Simulation summary

At the HSE06 level, Ga4NP2As in R3m shows a volume per atom of 18.6 Å3/atom.
According to r2SCAN+SOC, MgAgZn2Se4 in I-42m has a volume per atom of 24.4 Å3/atom.
According to PBEsol, NaLi2ScP2 in P-3m1 has a volume per atom of 16.4 Å3/atom.
At the r2SCAN level, Hg2SSe in Pmc21 shows a volume per atom of 27.8 Å3/atom.
At the SevenNet-l3i5 (machine-learned potential) level, InCu2Sb in Pmmm (remark: doubtful: it relaxed to a cell whose proportions differ from the given one's by over 8%) shows a volume per atom of 20.0 Å3/atom.
According to BEEF-vdW, Ti3NbPd2 in P4/mmm has a volume per atom of 16.5 Å3/atom.
At the PBEsol level, AgInCl4 in I-4 (P = 1.5 GPa) shows a volume per atom of 26.0 Å3/atom.
At the PBEsol level, BaLa2SnO6 in R3 (-1.5% uniaxial strain along [0001]) shows a volume per atom of 16.5 Å3/atom.
According to SevenNet-l3i5 (machine-learned potential), Hf2S in P63/mmc (uniaxial [11-20] strain of +1.2%) has a volume per atom of 19.6 Å3/atom.
At the HSE06+D3(BJ) level, ZrTiTe4 in C2/m (uniaxial [100] strain of -1.2%) shows a volume per atom of 25.9 Å3/atom.
At the SevenNet-0+D3(BJ) (machine-learned potential) level, Pb3Zr2SnO9 in P3m1 shows a volume per atom of 14.6 Å3/atom.
At the PET-OMat-S (machine-learned potential) level, V2AlC in R3m shows a volume per atom of 12.0 Å3/atom.
At the r2SCAN+D3(BJ) level, RbTlCuAuI4 in C2 shows a volume per atom of 37.7 Å3/atom.
At the PBEsol level, ZrCu3S4 in P-43m shows a volume per atom of 20.4 Å3/atom.
At the PBEsol level, Zr6Ag3AlIn2 in Cmmm shows a volume per atom of 19.7 Å3/atom.
According to HISS, TiNbAl in P63/mmc has a volume per atom of 16.4 Å3/atom.